Calculated properties

* Ba3Al2MoO9 (space group P-3m1): PBEsol mean atomic volume 12.1 Å^3/atom
* Ti2N (space group P-31m): r2SCAN phonon resistivity ρph perpendicular to c at T = 300 K 105.8 μΩ·cm, phonon contribution to the c-axis resistivity at 300 K 103.9 μΩ·cm, electron-phonon interaction constant lambda 0.645, electronic mean free path ℓ at 300 K 1.968 nm
* Sr3VBiO8 (space group R3m): HISS (remark: doubtful) directionally averaged hole effective mass (harmonic mean) 2.483 m_e
* Zr3PtAl3Ge2 (space group P-62m): PBEsol density of states within about 0.2 eV of the Fermi energy 0.824 states/eV per atom, Hill shear modulus 44.49 GPa, Hill-averaged Young's modulus 120.3 GPa, stiffness matrix element C11 169.7 GPa, stiffness matrix element C12 119.8 GPa, stiffness matrix element C13 106.4 GPa